Cleavage on the (110) plane of VN (Fm-3m, no. 225) (cut between atomic planes 1.45 Å apart, with V and N outermost on both sides) was studied in r²SCAN (remark: in r2SCAN the structure is unstable, or nearly so, even before it's strained), where its bonds cut per unit area of the cleavage plane equals 33.7 per nm² and its longitudinal stiffness coefficient C_nnnn along the plane normal n equals 565 GPa.
Within r2SCAN+rVV10, cleavage on the (10-10) plane of HfS2 (P-3m1, no. 164) (1T polytype, cut between atomic planes 1.05 Å apart, with S outermost on both sides) is found to have a bonds cut per unit area of the cleavage plane of 9.4 per nm² and a longitudinal stiffness coefficient C_nnnn along the plane normal n of 154 GPa.
Cleavage on the (11-20) plane of Pd2Al3 (P-3m1, no. 164) (D513 structure, cut between atomic planes 2.11 Å apart, with Pd and Al outermost on both sides) was studied in r²SCAN, where its bonds cut per unit area of the cleavage plane equals 42.5 per nm² and its longitudinal stiffness coefficient C_nnnn along the plane normal n equals 238 GPa.